Computed values

TPSS gives CaAgAs (P6₃/mmc) (remark: doubtful: it includes the strain energy of another functional's geometry) a formation energy of -0.74 eV/atom.
MS2 gives V6BiSb3 (R3m) (remark: doubtful: it includes the strain energy of another functional's geometry) a formation energy of -0.17 eV/atom.
PET-OMAD-S (machine-learned potential) predicts that ZrWC₂ (P6̄m2) has a formation energy of -0.21 eV/atom.
r²SCAN gives AlB₃N₂AsP (Cm) a formation energy of -0.24 eV/atom.
r²SCAN predicts that LaH₃ (Fm3̄m) (remark: doubtful: it includes the strain energy of another functional's geometry) has a formation energy of -0.68 eV/atom.
PET-MAD-S 1.6 (machine-learned potential) gives a two-dimensional (2D) nanosheet of LaYGeI₂ (R3m) (1 layer) (remark: doubtful: it includes the strain energy of another functional's geometry) a formation energy of -1.56 eV/atom.
r²SCAN predicts that TaWTe₄ (Cm) (remark: doubtful: it includes the strain energy of another functional's geometry) has a formation energy of -0.19 eV/atom.
SevenNet-0 (machine-learned potential) predicts that GaAlAsSb (P3m1) has a formation energy of -0.26 eV/atom.
MACE-MPA-0 (machine-learned potential) predicts that Ti₄Pt₄Sn₃Pb (P4̄3m) has a formation energy of -0.76 eV/atom.
SevenNet-0 (machine-learned potential) gives Cs₂GeF₆ (Fm3̄m) a formation energy of -2.75 eV/atom.
SevenNet-l3i5 (machine-learned potential) predicts that Ba3GeO5 (I4/mcm) has a formation energy of -2.48 eV/atom.
GGA-PBE predicts that YScAl₂N₄ (Cmmm) has a formation energy of -1.19 eV/atom.